DFT results

crystal; case; theory; remark; ZPE correction to the energy of the reactant complex (relative to the isolated molecule and pristine glass) [eV]
HfSiO4 in the amorphous state; reaction Hf-O + H2 → Hf-H + H-O of one molecule with one Hf-O bond, attack at Hf 7-fold coordinated by O, leaving O 2-fold coordinated by Hf with a 122° bond angle, one 1.94 Å bond chosen for low TS and product energies; r2SCAN+rVV10; "a learned potential made the glass; other bonds change too"; 0.18
Si2N2O in the amorphous state; reaction Si-N + HF → Si-F + H-N of one molecule with one Si-N bond, a single typical 1.75 Å bond between the attacked Si (bound to 4 N) and the leaving N (bound to 3 Si, angles to the bond 109° and 121°); r2SCAN+rVV10; a learned potential made the glass; 0.08